{"formula": "SnGe2O6", "sg": "P42/mnm", "case": "temperature: 1600", "xc": "PET-MAD", "mean linear thermal expansion from 300 K to 1600 K in dynamics under a universal potential [10⁻⁶/K]": 9.4, "largest less least expansion among the cell's axes, from 300 K to 1600 K, in dynamics under a universal potential [10⁻⁶/K]": 5.4}
{"formula": "Be3Ni2Nb", "sg": "P6/mmm", "case": "temperature: 1600", "xc": "PET-MAD", "mean linear thermal expansion from 300 K to 1600 K in dynamics under a universal potential [10⁻⁶/K]": 11.8, "largest less least expansion among the cell's axes, from 300 K to 1600 K, in dynamics under a universal potential [10⁻⁶/K]": 9.4}
{"formula": "Be4YKN4", "sg": "I4/mcm", "case": "temperature: 1600", "xc": "PET-MAD, by classical dynamics", "mean linear thermal expansion from 300 K to 1600 K in dynamics under a universal potential [10⁻⁶/K]": 17.9}
{"formula": "LiOsMoO6", "sg": "P42nm", "case": "temperature: 1600", "xc": "PET-OMat", "mean linear thermal expansion from 300 K to 1600 K in dynamics under a universal potential [10⁻⁶/K]": 17.3, "largest less least expansion among the cell's axes, from 300 K to 1600 K, in dynamics under a universal potential [10⁻⁶/K]": 0.6}